[r²SCAN] NiWO4 in P2/c, +2% biaxial strain in the (010) plane: largest O–ligand distance in the first coordination shell = 2.116 Å, lattice strain Δd/d0 of the (010) planes = -1.767 %
[r²SCAN] IrRuO4 in Pmn2_1, orthorhombic, -1.2% biaxial strain in the (001) plane: largest O–ligand distance in the first coordination shell = 1.992 Å, lattice strain Δd/d0 of the (001) planes = 1.765 %
[PBEsol] SrO2 in Pnma, orthorhombic: largest O–ligand distance in the first coordination shell = 1.486 Å
[r²SCAN] CuO in Cmce, orthorhombic, +1% uniaxial strain along [100]: largest O–ligand distance in the first coordination shell = 1.974 Å, mean lateral strain ε_lat = -0.571 %
[r²SCAN] CuCaO2 in Cmmm, orthorhombic, +1.5% biaxial strain in the (010) plane: largest O–ligand distance in the first coordination shell = 1.961 Å, lattice strain Δd/d0 of the (010) planes = -0.484 %
[r²SCAN] Pb3GeO8 in P2, monoclinic, -3% biaxial strain in the (001) plane: largest O–ligand distance in the first coordination shell = 2.190 Å, lattice strain Δd/d0 of the (001) planes = 2.921 %
[HSE06+D3] C12H10Cl2ZnN2O4 in P-1, triclinic, -3% uniaxial strain along [100]: largest O–ligand distance in the first coordination shell = 1.236 Å, mean lateral strain ε_lat = 0.811 %
[r²SCAN] AlAgO2 in Pna2_1, orthorhombic, -0.5% biaxial strain in the (001) plane: largest O–ligand distance in the first coordination shell = 1.761 Å, lattice strain Δd/d0 of the (001) planes = 0.512 %
[r²SCAN] U2Cs2O7 in C2/m, monoclinic, +2.25% biaxial strain in the (001) plane: largest O–ligand distance in the first coordination shell = 2.353 Å, lattice strain Δd/d0 of the (001) planes = -2.177 %
[HSE06] SnTa2O6 in C2/c, monoclinic, -4.5% biaxial strain in the (010) plane: largest O–ligand distance in the first coordination shell = 2.123 Å, lattice strain Δd/d0 of the (010) planes = 3.785 %
[r²SCAN] V4O9 in Pnma, orthorhombic, +0.5% uniaxial strain along [010]: largest O–ligand distance in the first coordination shell = 2.012 Å, mean lateral strain ε_lat = -0.311 %
[HSE06] MoNb2O8 in Cmm2, orthorhombic, +2% biaxial strain in the (001) plane: largest O–ligand distance in the first coordination shell = 2.256 Å, lattice strain Δd/d0 of the (001) planes = -0.844 %